DFT results

ordered AgAl0.5Ga0.5S2 in I-4, No. 82 | r2SCAN meta-GGA | orientationally averaged electronic relative permittivity ε_r,∞: 5.715 | static refractive index n(0) averaged over directions: 2.391 | optical anisotropy Δn (n_e − n_o): -0.068